First-principles data

Cd3ZnTe4 (Pm), neutral Cd vacancy (site 3 of 3), 32-atom cell by r²SCAN => avg. 1NN radial relaxation around the defect (+ outward, − inward) -0.225 angstrom, largest displacement of a host atom 0.314 angstrom
MgTiPd (P4/nmm), neutral Mg monovacancy (V_{Mg}), 54-atom supercell by r²SCAN => avg. 1NN radial relaxation around the defect (+ outward, − inward) 0.015 angstrom, largest displacement of a host atom 0.074 angstrom
YSc2S3 (P-3m1), neutral Y vacancy, 24-atom cell by r²SCAN => avg. 1NN radial relaxation around the defect (+ outward, − inward) -0.011 angstrom, largest displacement of a host atom 0.036 angstrom
SrCaTi2O6 (I-42m), neutral O monovacancy (V_{O}) (site 2 of 2), 40-atom supercell by r²SCAN => avg. 1NN radial relaxation around the defect (+ outward, − inward) 0.084 angstrom, largest displacement of a host atom 0.104 angstrom
SrMg4Zn (Pmma), neutral Mg monovacancy (V_{Mg}) (next to 8 Mg, 2 Sr and 2 Zn), 24-atom supercell by r²SCAN => avg. 1NN radial relaxation around the defect (+ outward, − inward) -0.016 angstrom, largest displacement of a host atom 0.144 angstrom
Ba2OsHO6 (Cm), neutral O monovacancy (V_{O}) (site 1 of 5), 30-atom supercell by r²SCAN (remark: not the ground state) => avg. 1NN radial relaxation around the defect (+ outward, − inward) -1.126 angstrom, largest displacement of a host atom 1.167 angstrom
WMo2VTe8 (P-6m2), neutral vanadium-on-Te antisite defect (site 1 of 4), 36-atom supercell by r2SCAN+rVV10 => avg. 1NN radial relaxation around the defect (+ outward, − inward) 0.222 angstrom, largest displacement of a host atom 0.345 angstrom
Al4Nb3C6 (R-3m), neutral Al-on-Nb antisite (site 1 of 2), 52-atom cell by r²SCAN => avg. 1NN radial relaxation around the defect (+ outward, − inward) -0.056 angstrom, largest displacement of a host atom 0.056 angstrom
Sr2Ni4AlGe3 (P-4m2), neutral Al-on-Ni antisite defect (Al_{Ni}) (site 2 of 3), 30-atom supercell by r²SCAN => avg. 1NN radial relaxation around the defect (+ outward, − inward) 0.135 angstrom, largest displacement of a host atom 0.169 angstrom
WMoSSe3 (P-6m2), neutral Se vacancy (site 3 of 3), 36-atom cell by r2SCAN+D3(BJ) => avg. 1NN radial relaxation around the defect (+ outward, − inward) -0.028 angstrom, largest displacement of a host atom 0.045 angstrom
Sr3Pt4Zn4 (I-42m), neutral Sr vacancy, 33-atom cell by GGA-PBEsol => avg. 1NN radial relaxation around the defect (+ outward, − inward) -0.050 angstrom, largest displacement of a host atom 0.185 angstrom
MgScPt4Si2 (Amm2), neutral Sc-on-Pt antisite defect (Sc_{Pt}) (site 1 of 2), 24-atom supercell by r²SCAN => avg. 1NN radial relaxation around the defect (+ outward, − inward) 0.167 angstrom, largest displacement of a host atom 0.246 angstrom
Ca2Pt4Al3Si (P-4m2), neutral Ca monovacancy (V_{Ca}), 30-atom supercell by r²SCAN => avg. 1NN radial relaxation around the defect (+ outward, − inward) -0.017 angstrom, largest displacement of a host atom 0.093 angstrom
K2TiRuO6 (Fm-3m), neutral Ru-on-Ti antisite defect (Ru_{Ti}), 40-atom supercell by r²SCAN => avg. 1NN radial relaxation around the defect (+ outward, − inward) -0.009 angstrom, largest displacement of a host atom 0.013 angstrom
Ga5AlSb6 (Pmm2), neutral Sb vacancy (site 1 of 4), 24-atom cell by r²SCAN => avg. 1NN radial relaxation around the defect (+ outward, − inward) -0.145 angstrom, largest displacement of a host atom 0.621 angstrom
ScAgSn2Se4 (P2/m), neutral Sn monovacancy (V_{Sn}) (site 1 of 2), 32-atom supercell by r²SCAN => avg. 1NN radial relaxation around the defect (+ outward, − inward) 0.041 angstrom, largest displacement of a host atom 0.174 angstrom